Simulation summary

Crystal  Space group  Functional  ΔEf [eV per atom]
BiPb2NbO6  Pmm2, orthorhombic  DFT (PBE)  -1.65